Compound	Symmetry	Functional	Remark	Result
Li5AsSe4Br2(010) slab	#38	r2SCAN+rVV10	-	surface energy 0.30 J/m2
Zr2AlSi	Amm2	DFT-r2SCAN	-	volume 18.8 Å³/atom
Sc6CoRu5	#71	DFT-r2SCAN	-	net moment 0.00 μB/atom
La3MoO6	#148	r2SCAN+U	-	bulk modulus 124 GPa
barium trisulfide	#113	G₀W₀@r2SCAN	-	computed least direct gap by G0W0, before the exciton 3.03 eV
FeV(PO4)2F2	#2	DFT-HSE06	without scattering by spins	lattice thermal conductivity along a at 300 K by the Boltzmann equation in HSE06 5.41 W/(m K); lattice thermal conductivity along b at 300 K by the Boltzmann equation in HSE06 3.85 W/(m K); lattice thermal conductivity along c at 300 K by the Boltzmann equation in HSE06 4.98 W/(m K); mean lattice thermal conductivity with one isotope of each element at 300 K by the Boltzmann equation in HSE06 4.35 W/(m K); lattice thermal conductivity in its best direction at 300 K by the Boltzmann equation in HSE06 6.59 W/(m K)
Au3AsTe4	#31	DFT-HSE06	-	computed least direct gap 0.29 eV
Y3IrAl3Ge2	#189	DFT-r2SCAN	-	net moment 0.00 μB/atom
LiGeSbTe3	P3m1	DFT-r2SCAN	-	shear modulus 17 GPa; Young's modulus 43 GPa
Ca4ZrN4	P-1	r2SCAN+rVV10	-	net moment 0.00 μB/atom
BaMgSb2	#139	r2SCAN+rVV10	-	bulk modulus 39 GPa
Y3TaPd12	#123	DFT-r2SCAN	-	volume 16.6 Å³/atom